SiHCl3_ads → SiCl3_ads + H_ads on silicon-terminated NiSi2(111) by optB88-vdW//rev-vdW-DF2 (remark: the same calculation in rev-vdW-DF2 missed its lab check) => reaction barrier measured from the adsorbed reactant 0.55 eV, ETS relative to the gas-phase reactant 0.05 eV
reaction MoO(NH)(OH)* → Mo(NH)(OH)* + O* on β-Mo2N(001) by non-spin-polarized r²SCAN+rVV10//rev-vdW-DF2 (remark: the same calculation in rev-vdW-DF2 missed its lab check; these minima needn't be the lowest) => Ea,fwd (from the adjacent pre-TS minimum) 0.741 eV, reverse barrier height measured from the first local minimum past the saddle point 0.302 eV
the reaction SiH2F* → SiH2* + F* on Si-terminated PtSi(011) (axes b < a < c) by r²SCAN+rVV10//rev-vdW-DF2 (remark: not checked against measurements) => ΔE_rxn (species adsorbed separately) -0.50 eV
amorphous Al2O3 with 7.2 OH per nm², carrying the product of Ru(dmbd)(CO)3 → Ru(dmbd)(CO)2* + CO, reaction Ru(dmbd)(CO)2* + H2 → RuH(CO)2(dmbd·H)*, 1.11 nm² cell by ωB97M-V//r²SCAN+rVV10 (remark: not checked against measurements; a higher saddle may lie on the way; an unconfirmed saddle; one patch of a glass that a learned potential made; the slab has a lower form) => activation barrier relative to the adsorbed state 1.05 eV, TS energy relative to separated reactants 0.93 eV
zinc-blende indium phosphide (F-43m), tungsten substitutional on indium, charge +1, 2 unpaired electrons, no free-carrier scattering, 1e20 defects/cm³ by PBEsol (partly with r²SCAN force constants) + T-matrix and Boltzmann transport (remark: the same calculation in r2SCAN missed its lab check on dopants that give free carriers; the defect's scattering is probably a little low; leaves out scattering by the defect's spin or reorientation) => average phonon-defect relaxation rate 1/τ at 0.5 THz, force-constant change only 0.014 ns⁻¹, average phonon-defect relaxation rate 1/τ at 1 THz, force-constant change only 0.78 ns⁻¹, average phonon-defect relaxation rate 1/τ at 1.5 THz, force-constant change only 16 ns⁻¹, average phonon-defect relaxation rate 1/τ at 2 THz, force-constant change only 50 ns⁻¹, average phonon-defect relaxation rate 1/τ at 3 THz, force-constant change only 7.0 ns⁻¹
Na atom dissolved interstitially in amorphous Na2Si2O5, charge +1, mean over cells by r2SCAN (remark: a learned potential made the glass) => Bader atomic charge of Na at the TS of the hop 0.90 e, saddle-point net spin moment for migration 0 Bohr magnetons, first-neighbor distance of Na at the saddle point for migration 2.29 Å, E_strain(TS) of the amorphous host, migration 1.07 eV
ZrO2:Ce (Pca2₁, Ce on 6.25% of cation sites), (001) film at +3% biaxial strain, one quasi-random Zr30Ce2O64 cell, single domain, axis 1 the long one and 3 along the polarization as counted from fluorite by PBEsol (remark: not checked against measurements) => effective piezoelectric coefficient d33,f of a clamped film along the film normal -8.41 pm/V
gas-phase reaction AlEt3 → AlHEt2 + C2H4 by ωB97M-V//PBE0-D3(BJ) (remark: this method missed its lab check) => one-step activation enthalpy at 298 K 123.7 kJ mol⁻¹, one-step free-energy barrier, ΔG‡, at T = 298 K and p = 1 bar 130 kJ mol⁻¹, one-step free-energy barrier, ΔG‡, at T = 500 K and p = 1 bar 132 kJ mol⁻¹, one-step free-energy barrier, ΔG‡, at T = 700 K and p = 1 bar 134 kJ mol⁻¹
the reaction CH2NH2* → CH2NH* + H* on Si-terminated HfSi(210) (axes b < c < a) by harmonic transition-state theory on rev-vdW-DF2 (remark: this method missed its lab check on barriers) => log10(kf/s⁻¹) at 200 °C 3.4, log10(kf/s⁻¹) at 300 °C 5.0, log10(kf/s⁻¹) at 400 °C 6.2, common logarithm of the rate constant of the back reaction in s⁻¹ per site, at 300 °C and unit coverages 2.7
reaction of NH2O⁻(aq) with the low-k SiOCH model cluster Si(OSiH3)2(CH3)-OSiH3 that cleaves the Si–O bond, 3 further explicit waters, etchant at 1 mol/L, associative path by ωB97M-V/SMD//B3LYP-D4 (remark: this method missed its lab check; the change with temperature is unreliable) => ΔG‡ at 80 °C (maximum rise in G from the reactants or any prior minimum) 53.6 kJ mol⁻¹, lg(k/s⁻¹) per bond from Eyring theory at 80 °C and c(etchant) = 1 mol/L 4.9
isolated neutral Hf–Re diatomic system, lowest electronic state found, the interaction energy over the bare nuclei's repulsion by scalar-relativistic r²SCAN (remark: not checked against measurements; lacks spin-orbit coupling, which matters here) => V(r)/[Z₁Z₂e²/(4πε₀r)] at a separation of 1.8 Å -9.42e-06, V(r)/[Z₁Z₂e²/(4πε₀r)] at a separation of 2 Å -7.82e-05
ZnS (F-43m), slip by 1/2[1-10] on (111), in the shuffle set, with 2×10²⁰ free holes per cm³ by HSE06 on r²SCAN geometries (remark: not checked against measurements) => unstable stacking energy, atoms relaxed laterally as well as along the fault normal 834 mJ/m²
amorphous InGaZnO4 of low density (4.75 g/cm³), In atom (bonded to 4 O and 1 H; to 5 O without the defect; 1.97 Å from the defect) at an O vacancy holding two H (charge +2; as one H on metal and a hydroxyl; the missing O was bonded to 2 In and 1 Ga; nearest metals Ga at 1.7 Å, In at 2.0 Å, In at 2.4 Å, Ga at 3.3 Å and Zn at 3.8 Å) by r2SCAN (remark: such values missed their lab check, which had only other elements; a learned potential made the glass) => C_Q(¹¹⁵In) -82 MHz, η (EFG) 0.74
aqueous equilibrium [AsCl3] + Cl⁻ ⇌ [AsCl4]⁻ by ωB97M-V/SMD//B3LYP-D4 with no outer waters (remark: this method missed its lab check; the method's mean absolute error on like measurements is 8.1 log units) => decadic logarithm of the complexation constant at 25 °C 1.3, standard reaction free energy ΔG° at 25 °C -7.3 kJ mol⁻¹
gaseous BBr3(thf), name: tribromo(tetrahydrofuran)boron by ωB97M-V//ωB97X-D3(BJ) (remark: not checked against measurements) => vertical ionization potential 9.35 eV, IE_ad 8.86 eV, AEA (anion consists of loosely bound fragments) 0.25 eV, vertical electron detachment energy of the weakly bound anionic fragment complex 1.97 eV
nitrogen incorporated in place of oxygen in an amorphous Ga-Zn-O network (Ga-to-Zn ratio of 1 to 2), at an O site originally bonded to Ga at 1.83 Å, Ga at 1.85 Å, Zn at 1.99 Å by r2SCAN (remark: a learned potential made the glass; not checked against measurements, and a related check on crystals missed; a single hole may be bound too weakly; one site in one model) => transition level ε(+1/0) measured down from the CBM 1.45 eV, transition level ε(0/-1) measured down from the CBM 1.08 eV, transition level ε(+1/0) measured from the VBM 0.11 eV, transition level ε(0/-1) measured from the VBM 0.48 eV
the gas-phase reaction SiMe3(Me-amd) → SiMe3 + Me-amd, Me-amd: N,N'-dimethylacetamidinato by a collision-limit estimate on r²SCAN-D4//PBE0-D3(BJ) (remark: not checked against measurements) => log10 of an upper bound on the high-pressure rate constant in s⁻¹ at 200 °C -20.0, log10 of an upper bound on the high-pressure rate constant in s⁻¹ at 300 °C -13.0, log10 of an upper bound on the high-pressure rate constant in s⁻¹ at 400 °C -8.0
gaseous TeI3, name: tellurium triiodide by r²SCAN-D4//ωB97X-D3(BJ) (remark: not checked against measurements; probably a little low, as the bonds to iodine come out too short) => EA (vertical) 2.74 eV, anion vertical electron detachment energy (VEDE) 3.53 eV
CaTiO3 in its perovskite form, (110) film at -2% biaxial strain, space group Pnma by r²SCAN+rVV10 (remark: not checked against measurements) => strain energy referenced to the fully relaxed, stress-free cell 32.4 meV per formula unit, ⟨σ∥⟩ (tension positive) -6.1 GPa
exit-channel complex of the gas-phase H2O + Si(OCH3)(OSiH3)3 → CH3OH + Si(OH)(OSiH3)3 reaction, singlet; second reactant: a molecular model of a methoxy group; surface modeled: silica by r²SCAN-D4//ωB97X-D3(BJ) (remark: not checked against measurements) => relative enthalpy ΔH at 298 K (isolated reactants taken as zero) -25.7 kJ mol⁻¹
hydroxylated (111) surface of MgO with a bridging OH coverage of 13.1 nm⁻², surface O atom (bonded to H, and to O of the adsorbate; donating an H bond to O; 1.4 Å above the adsorbate-free surface's top heavy atom) beside reacted atomic O (turned into HO2 (with OH from the slab, on Mg)), coverage 1.09 per nm² by HSE06 ΔSCF on r²SCAN+rVV10 geometries (remark: other products may be lower; less sure, as electrons probably drifted into a level that the hole pulls down) => BE(O 1s) relative to E_vac of the surface prior to adsorption (single-line experimental calibration) 536.33 eV, O 1s binding energy shift relative to the substrate peak 4.24 eV
gas-phase reaction BCl2(OiPr) → BCl2(OH) + propene by ωB97M(2)//PBE0-D3(BJ) (remark: not checked against measurements) => one-step activation enthalpy at 298 K 232.1 kJ mol⁻¹
elementary step Al(CH2CHCH2)(CH3)* → Al(CH2CHCH2)* + CH3* on RhAl(110) with mixed Al/Rh termination by rev-vdW-DF2 (remark: this method missed its lab check) => reaction barrier measured from the adsorbed reactant 0.98 eV
gas-phase reaction cyclo[CH2CH2CH2CHCH] → cyclo[CH2CH2CHCHCH] + H by ωB97M(2)//PBE0-D3(BJ) (remark: not checked against measurements) => ΔH_rxn at 298 K 353.6 kJ mol⁻¹